Calculations on a neutral Gd-site vacancy in anti-ThCr2Si2-type Gd2BiO2 (at the Gd-rich extreme) with r²SCAN yield a formation energy before relaxation of 8.73 eV and a change in total magnetic moment of 7 μB.
Calculations on a neutral O-site vacancy in Ba2CaC6O6N6 [R-3, no. 148] (at the O-rich extreme) with r²SCAN yield a formation energy before relaxation of 5.22 eV and a change in total magnetic moment of 0.0 μB.
Calculations on a neutral Ni vacancy in Sc2Ni2In [P4/mbm] (Ni-rich) with r²SCAN yield a formation energy before relaxation of 0.79 eV and a change in total magnetic moment of 0.0 μB.
Calculations on a neutral B-site vacancy in Sr3(BO3)P [P63/mmc, no. 194] (at the B-rich extreme) with r²SCAN yield a formation energy before relaxation of 10.54 eV and a change in total magnetic moment of 3 μB.
Calculations on a neutral Si-site vacancy in Heusler Co2FeSi (at the Si-rich extreme) with r²SCAN (remark: ends as Co on Si's site beside a vacancy of Co) yield a formation energy before relaxation of 2.86 eV and a change in total magnetic moment of -1.6 μB.
Calculations on a neutral C-site vacancy in Sc2C [P-3m1, no. 164] (at the C-rich extreme) with r²SCAN yield a formation energy before relaxation of 1.99 eV and a change in total magnetic moment of 0.5 μB.
Calculations on a neutral Al vacancy in LaRu2Al2B [P4/mmm] (Al-rich) with r²SCAN yield a formation energy before relaxation of 3.14 eV and a change in total magnetic moment of 0.0 μB.
Calculations on a neutral C-site vacancy in Nb3Al2C [P4132, no. 213] (at the C-rich extreme) with r²SCAN yield a formation energy before relaxation of 2.07 eV and a change in total magnetic moment of 0.0 μB.